DFT results

Task: estimate the MACE-MPA-0 (machine-learned potential) result for HfFeRhIn in P$\bar{4}$2m.
Answer: shear modulus (Hill average) 61.77 GPa, Young's modulus (Hill average) 162.2 GPa, highest zone-centre vibration of the computed cell 203.4 cm⁻¹, energy relative to the F-43m order 4.834 meV/atom, Poisson's ratio (Hill average) 0.313 and longitudinal speed of sound in a polycrystal 4.434 km/s

Q: What does PET-OMat-S (machine-learned potential) give for Co2B in I4/mcm?
A: The shear modulus (Hill average) is 114.8 GPa, the Young's modulus (Hill average) is 300.1 GPa, the elastic constant C11 is 422.3 GPa, the elastic constant C12 is 187.1 GPa, the elastic constant C13 is 181.8 GPa and the elastic constant C33 is 384.2 GPa.

Q: What does MACE-MPA-0 (machine-learned potential) give for Ir$_6$Pt in C2/m?
A: The shear modulus (Hill average) is 194.3 GPa, the Young's modulus (Hill average) is 502.4 GPa, the Poisson's ratio (Hill average) is 0.293, the longitudinal speed of sound in a polycrystal is 5.476 km/s, the transverse speed of sound in a polycrystal is 2.964 km/s and the elastic Debye temperature is 404.2 K.

Task: estimate the PET-OMat-S (machine-learned potential) result for Ag$_2$BiGaSe$_4$ in C2/m.
Answer: shear modulus (Hill average) 22.33 GPa, Young's modulus (Hill average) 59.52 GPa, Poisson's ratio (Hill average) 0.333, longitudinal speed of sound in a polycrystal 3.487 km/s, transverse speed of sound in a polycrystal 1.745 km/s and elastic Debye temperature 205.1 K

Task: estimate the MACE-MPA-0 (machine-learned potential) result for BeZnSi$_2$As$_4$ in C2.
Answer: shear modulus (Hill average) 36.70 GPa, Young's modulus (Hill average) 94.52 GPa, highest zone-centre vibration of the computed cell 480.7 cm⁻¹, energy relative to the I-4 order 1.387 meV/atom, Poisson's ratio (Hill average) 0.288 and longitudinal speed of sound in a polycrystal 5.362 km/s

Task: estimate the PET-OMat-S (machine-learned potential) result for FeCo$_3$N in Pm$\bar{3}$m.
Answer: shear modulus (Hill average) 79.66 GPa, Young's modulus (Hill average) 212.6 GPa, elastic constant C11 355.7 GPa, elastic constant C12 142.5 GPa, elastic constant C44 65.46 GPa and Poisson's ratio (Hill average) 0.334

Task: estimate the PET-OMat-S (machine-learned potential) result for Cd$_2$Zn$_4$S$_5$Se in P3m1.
Answer: shear modulus (Hill average) 24.79 GPa, Young's modulus (Hill average) 65.28 GPa, elastic constant C11 90.57 GPa, elastic constant C12 43.24 GPa, elastic constant C13 37.57 GPa and elastic constant C33 117.3 GPa

Q: What does PET-OMAD-S (machine-learned potential) give for Hf3Zr2VN6 in P3m1?
A: The shear modulus (Hill average) is 137.2 GPa, the Young's modulus (Hill average) is 348.2 GPa, the elastic constant C11 is 455.2 GPa, the elastic constant C12 is 152.2 GPa, the elastic constant C13 is 140.8 GPa and the elastic constant C33 is 476.4 GPa.

Q: What does SevenNet-0 (machine-learned potential) give for Ag2FeGeSe4 in Pmn21 (remark: not the ground state)?
A: The shear modulus (Hill average) is 9.83 GPa, the Young's modulus (Hill average) is 26.94 GPa, the Poisson's ratio (Hill average) is 0.371, the longitudinal speed of sound in a polycrystal is 2.975 km/s, the transverse speed of sound in a polycrystal is 1.348 km/s and the elastic Debye temperature is 154.0 K.

Q: What does PET-OMAD-S (machine-learned potential) give for Ti$_2$Nb$_2$CN in P3m1?
A: The shear modulus (Hill average) is 43.21 GPa, the Young's modulus (Hill average) is 119.4 GPa, the elastic constant C11 is 326.2 GPa, the elastic constant C12 is 88.22 GPa, the elastic constant C13 is 97.95 GPa and the elastic constant C33 is 297.5 GPa.

Q: What does PBEsol give for MgPbSnS$_3$ in P3m1?
A: The shear modulus (Hill average) is 32.59 GPa, the Young's modulus (Hill average) is 83.84 GPa, the elastic constant C11 is 101.3 GPa, the elastic constant C12 is 41.32 GPa, the elastic constant C13 is 50.49 GPa and the elastic constant C33 is 102.5 GPa.

Q: What does MACE-MPA-0 (machine-learned potential) give for CoCu4Al2 in I4mm?
A: The shear modulus (Hill average) is 22.13 GPa, the Young's modulus (Hill average) is 62.55 GPa, the elastic constant C11 is 169.4 GPa, the elastic constant C12 is 84.74 GPa, the elastic constant C13 is 111.8 GPa and the elastic constant C33 is 130.7 GPa.